Within hybrid DFT (HSE06), Cu5Al in P-62m is found to have a N(E) within ~0.2 eV of EF of 0.219 states/eV per atom. Mo substituting for Bi in GeBi2Te4 in R-3m (1 in 8) was studied in DD-RSH-CAM, where its computed widest gap in the density of states around EF equals 0.687 eV, its computed occupied-unoccupied gap equals 0.687 eV, its M_tot per cell equals 3 μ_B and its maximum site-projected spin moment equals 2.533 μ_B. Experimentally, undoped GeBi2Te4 (R-3m) has a band gap of 0.2 eV (0 K).